1. near-interfacial V_O defect with one F atom added, a-ZrO₂ on a-Al₂O₃, in the amorphous Al₂O₃, 1.9 Å away from interface 1: hybrid DFT (HSE06) (remark: one site in one model; shallow levels aren't counted) stable charge across the gap of amorphous ZrO2 1 e